Simulation summary

Within r2SCAN+U, BaV2O10P2 [P2_1/c] (remark: without LO-TO splitting) is found to have an ω_max(Γ) of 1195 cm-1.

Within r2SCAN+U, Mn2MgF6 [R-3] (remark: without LO-TO splitting) is found to have an ω_max(Γ) of 516 cm-1.